Computed values

We ran B2GP-PLYP-D3(BJ)//ωB97X-D3(BJ) on formation of a rearranged YCl(NiPr2)⁺ ion via e⁻ + YCl2(NiPr2) → YCl(NiPr2)⁺ + Cl + 2e⁻ in the gas phase (remark: not checked against measurements) and found that its thermochemical onset at 0 K is 10.78 eV.